Simulation summary

Q: What does DFT (LDA) give for the (001) surface of perovskite yttrium chromite (5.2 Å thick) (remark: not the ground state)?
A: The net spin moment is 0.6 μ_B/atom.

Task: estimate the PBE+U result for an atomically thin sheet of MnOF (Pnma) (2 layers thick).
Answer: net spin moment 1.3 μ_B/atom

Q: What does DFT-r2SCAN give for the (11-20) surface of CoCu (R-3m) (7.5 Å thick)?
A: The net spin moment is 0.9 μ_B/atom.

Q: What does DFT-PBEsol give for PdNi4 (R-3m)?
A: The net spin moment is 0.6 μ_B/atom.

Q: What does rev-vdW-DF2 give for an atomically thin sheet of HfVSe4 (C2/m) (2 layers thick)?
A: The net spin moment is 0.2 μ_B/atom.

Q: What does DFT-PBE give for Rh2CoNiTi2Al2 (Cmmm) (remark: doubtful)?
A: The net spin moment is 0.1 μ_B/atom.

Task: estimate the DFT-PBE result for a (110)-oriented film of RuNiSi2 (thickness of about 8 Å, with substitution of the outermost Ru by V).
Answer: net spin moment 0.2 μ_B/atom

Task: estimate the DFT-PBE result for a (0001)-oriented film of cobalt (Co) (~12 Å thick).
Answer: net spin moment 1.7 μ_B/atom

Task: estimate the DFT-PBE result for TiWCo4 (P-6m2) (remark: doubtful).
Answer: net spin moment 0.4 μ_B/atom

Q: What does rev-vdW-DF2 give for the (110) surface of Fe3Sn (Fm-3m) (8.4 Å thick)?
A: The net spin moment is 1.7 μ_B/atom.

Task: estimate the DFT-PBEsol result for YTi3O6 (R3) (remark: doubtful: the smearing may have much effect on the result).
Answer: net spin moment 0.0 μ_B/atom

Q: What does DFT-PBEsol give for the (100) surface of NbCrC (P4/nmm) (6.2 Å thick)?
A: The net spin moment is 0.1 μ_B/atom.